Computed values

InB2P2Sb (P3m1) by DFT (r2SCAN) -> lowest zone-center optical phonon frequency (negative if imaginary) 63.98 cm⁻¹
In2AlGaP2Sb2 (Pm) by DFT (r2SCAN) -> mean atomic volume 27.2 Å^3/atom
AgCuMgSnTe4 (I-4), +2% uniaxial strain along [001] by DFT (r2SCAN) -> unit cell dimension a 6.317 Å, c-axis length 12.78 Å, volumetric mass density 5.370 g/cm3, mean nearest-neighbor separation 2.666 Å, minimum first-shell distance around Te 2.583 Å, longest Te bond length in the first coordination shell 2.822 Å
3R-TaS2, +2% biaxial strain in the (0001) plane by HSEsol -> N(E) within ~0.2 eV of EF 0.653 states/eV per atom, average electron speed at the Fermi level 3.134 10⁵ m/s
Li7O2I3 (I4/mmm) by DFT (LDA) (remark: doubtful: it includes the strain energy of another functional's geometry) -> ΔEf -1.77 eV atom⁻¹
Ge3Si (R-3m) by DFT (r2SCAN) -> lowest zone-center optical phonon frequency (negative if imaginary) 58.92 cm⁻¹, orientation-averaged phonon thermal conductivity at room temperature 45.54 W/mK, lattice thermal conductivity κ⊥ (normal to c) at room temperature 51.38 W/mK, c-axis phonon thermal conductivity κph at room temperature 33.88 W/mK, directionally averaged lattice thermal conductivity at room temperature without isotope scattering 51.71 W/mK
Ba3PtO4 (I4/mmm) by HISS (remark: without LO-TO splitting) -> highest optical phonon frequency at Γ 666 cm⁻¹
Ag2PbBr4 (C2/m) by DFT (r2SCAN) (remark: doubtful: it relaxed to a cell whose proportions differ from the given one's by over 8%) -> ΔEf -0.80 eV atom⁻¹